Formula & Symmetry & System & Functional & Remark & Result \\
\hline
MgZn7Se8 & F-43m & Ge on Mg's site, an ordered alloy, with the pure elements as reservoirs & rev-vdW-DF2 with HSE06 band edges & not checked against measurements & formation energy with Fermi level in mid gap 2.95 eV; most stable charge with Fermi level in mid gap 1 e \\
alpha-molybdenum ditelluride & - & bismuth substitutional on molybdenum, Δμ$_{i}$ = 0 for all elements, relative to the elemental phases & HSE06 & a hybrid suits this metal reservoir poorly; not checked against measurements & formation energy with Fermi level in mid gap 3.72 eV; most stable charge with Fermi level in mid gap -1 e; formation energy with Fermi level at valence band top (charge +1) 3.49 eV; formation energy with Fermi level at valence band top (charge 0) 3.77 eV; formation energy with Fermi level at valence band top (charge -1) 4.33 eV; formation energy with Fermi level at valence band top (charge -2) 5.17 eV \\
tetragonal MgZnSe$_{2}$ & No. 115 & platinum in an interstitial position, atomically ordered alloy, each species in equilibrium with its pure elemental phase & rev-vdW-DF2 with HSE06 band edges & a lower state may be missing; not checked against measurements & formation energy with Fermi level in mid gap 1.85 eV; most stable charge with Fermi level in mid gap 0.00 e \\
monoclinic BiSbTe$_{3}$ & No. 10 & lithium in an interstitial position, atomically ordered alloy, each species in equilibrium with its pure elemental phase & rev-vdW-DF2 with HSE06 band edges & an unsure finite-size correction; a lower state may be missing; not checked against measurements & formation energy with Fermi level in mid gap -1.15 eV; most stable charge with Fermi level in mid gap 1 e \\
orthorhombic silicon carbodiimide nitride & No. 41 & molybdenum substitutional on carbon, Δμ$_{i}$ = 0 for all elements, relative to the elemental phases & rev-vdW-DF2 with HSE06 band edges & not converged with the cell's size; not checked against measurements & formation energy with Fermi level in mid gap 3.25 eV; most stable charge with Fermi level in mid gap -1 e \\
HZO & No. 4 & platinum in an interstitial position, ordered alloy, at the chemical-potential limit that minimizes the defect formation energy, μ_Pt = 0 eV referenced to the element & r2SCAN with HSE06 band edges & a lower state may be missing; not checked against measurements & formation energy with Fermi level in mid gap 6.27 eV \\
B3 aluminum phosphide & - & palladium substitutional on aluminum, Δμ$_{i}$ = 0 for all elements, relative to the elemental phases & rev-vdW-DF2 with HSE06 band edges & not checked against measurements & formation energy with Fermi level in mid gap 2.75 eV; most stable charge with Fermi level in mid gap 0.00 e \\
tetragonal zirconium silicate & No. 141 & molybdenum substitutional on silicon, Δμ$_{i}$ = 0 for all elements, relative to the elemental phases & rev-vdW-DF2 with HSE06 band edges & not checked against measurements & formation energy with Fermi level in mid gap 5.08 eV; most stable charge with Fermi level in mid gap 1 e \\
MgZn3Se4 & P-43m & P on Zn's site, an ordered alloy, with the pure elements as reservoirs & rev-vdW-DF2 with HSE06 band edges & not checked against measurements & formation energy with Fermi level in mid gap 2.99 eV; most stable charge with Fermi level in mid gap 1 e \\
Al8SbAs7 & F-43m & Ni on Al's site, an ordered alloy, on the 16e site with 3 As + 1 Sb neighbours at a mean 2.49 Å, with the pure elements as reservoirs & HSE06 & a hybrid suits this metal reservoir poorly; not checked against measurements & formation energy with Fermi level in mid gap 1.50 eV; most stable charge with Fermi level in mid gap -1 e; formation energy with Fermi level at valence band top (charge 0) 1.85 eV; formation energy with Fermi level at valence band top (charge -1) 2.34 eV \\
cubic Mg$_{3}$CdTe$_{4}$ & No. 215 & sulfur substitutional on tellurium, atomically ordered alloy, each species in equilibrium with its pure elemental phase & rev-vdW-DF2 with HSE06 band edges & not checked against measurements & formation energy with Fermi level in mid gap -0.91 eV; most stable charge with Fermi level in mid gap 0.00 e \\
InAl3P4 & P-43m & Mg on In's site, an ordered alloy, with the pure elements as reservoirs & HSE06 & not checked against measurements & formation energy with Fermi level in mid gap -0.13 eV; most stable charge with Fermi level in mid gap -1 e; formation energy with Fermi level at valence band top (charge -1) 1.07 eV \\